First-principles data

[DFT (r2SCAN)] cubic VWMoCr (F-43m, cubic): ε2 at 0.5 eV excluding the intraband (Drude) term = 64, ε2 at 0.75 eV excluding the intraband (Drude) term = 31, ε2 at 1 eV excluding the intraband (Drude) term = 27, ε2 at 1.25 eV excluding the intraband (Drude) term = 31, ε2 at 1.5 eV excluding the intraband (Drude) term = 36, ε2 at 2 eV excluding the intraband (Drude) term = 32
[r2SCAN+rVV10] triclinic TlCu2RuCl8 (P-1, triclinic), 99Ru Mössbauer parameters: Ru IS vs. Ru metal = -0.42 mm/s, eQV_zz(Ru) = 0.94 mm/s, principal component of the electric field gradient at the ruthenium site = 12.1 ×10²¹ V/m², Ru quadrupolar asymmetry parameter ηQ = 0.14
[r2SCAN + spin-orbit coupling] monoclinic C16H8Br2O4 (C2/c, monoclinic): spin-orbit-induced spin splitting in the valence band = 0.00 meV, spin-splitting parameter α of the valence band = 0.00 eV Å, CB spin splitting = 0.00 meV, SOC-induced spin-splitting parameter α (conduction band) = 0.00 eV Å
[DFT (r2SCAN)] TlRhF5 (C2/c): magnitude of ms(Rh) with SOC = 0.54 μ_B